Computed values

YAG (Y3Al5O12) (Ia-3d), interstitial K / HSE / distance from the K atom to its nearest neighbour, O (charge +1) 2.18 Å